DFT results

DFT (LDA) predicts that AgCd (Pm-3m) has a density of states within about 0.2 eV of the Fermi energy of 0.246 states/eV per atom and a Fermi velocity averaged over the Fermi surface of 15.43 10⁵ m/s. DFT-PBEsol gives Zn2Mg5O7 (Immm) an average electronic part of the relative permittivity of 3.755 and a n_avg (long-wavelength limit, mean over directions) of 1.938. GAM gives a (11-20)-oriented surface of cadmium(II) sulfide (CdS) (R3m) (thickness t = 6.2 Å) (remark: doubtful: it includes the strain energy of another functional's geometry) an E_surf of 0.40 J/m². r²SCAN+D3(BJ)-ATM predicts that the point defect S_Te^{0} in a sheet of ordered GaTe0.5S0.5 (32-atom cell, μi = μi(pure element)) has a formation energy of -0.85 eV. r²SCAN+SOC gives In3IrCa3Ge2 (10-10) (P-62m) (thickness t = 12.6 Å) a theoretical electronic band gap of 0.00 eV. DFT-HSE06 predicts that LuMgNO (P4/mmm) has a theoretical electronic band gap of 2.11 eV. DFT (LDA) predicts that the (11-20) surface of Cd3Zn2S2Te3 (R3m) (6.4 Å film) (remark: doubtful: it includes the strain energy of another functional's geometry) has an E_surf of 0.33 J/m². DFT-r2SCAN gives a neutral As vacancy in Al2BP2As (P3m1) (54-atom cell, from the pure elements) a formation energy of 4.01 eV. PET-OMat-S (machine-learned potential) gives Rh substituting for Te in hexagonal GaTe (P63/mmc) (1 in 16) (remark: doubtful: it includes the strain energy of another functional's geometry) a ΔE_sub of 2.25 eV. DFT-HSE06 predicts that the point defect In_Zn^{0} (site 2 of 3) in InZn4Pt3La2 (P-4m2) (30-atom cell, μi = μi(pure element)) (remark: doubtful: it includes the strain energy of another functional's geometry) has a formation energy of 0.11 eV. HSE12s gives GaIr2YSi (100) (P4/nmm) (thickness t = 4.1 Å) (remark: doubtful) a density of states within about 0.2 eV of the Fermi energy of 0.278 states/eV per atom. DFT-PBEsol predicts that a neutral Y-on-In antisite in Y3PdAuAgIn3 (P3) (27-atom cell) has a density of states within about 0.4 eV of the Fermi energy of 0.509 states/eV per atom. DFT-PBEsol predicts that Y3MnAl3Si2 (P-62m) (remark: not the ground state) has a density of states within about 0.2 eV of the Fermi energy of 0.569 states/eV per atom, a spin polarization near EF of -57.76 %, a shear modulus (VRH average) of 74.39 GPa, a polycrystalline Young's modulus (Hill) of 178.1 GPa, an elastic stiffness c11 of 174.3 GPa and an elastic stiffness c12 of 41.54 GPa. DFT-PBEsol predicts that a 2D slab of CaOBr (C2/m) (3L) has an electron affinity (EA) of 4.41 eV. r²SCAN-L predicts that ordered K2LiAl0.5Ga0.5P2 (I222) has a theoretical electronic band gap of 1.89 eV. TASK gives AlCr (110) (Imma) (thickness t = 11.0 Å) (remark: doubtful) a density of states within about 0.2 eV of the Fermi energy of 0.464 states/eV per atom, a spin polarization near EF of 16.99 % and a largest atomic spin magnetic moment of 3.924 Bohr magnetons.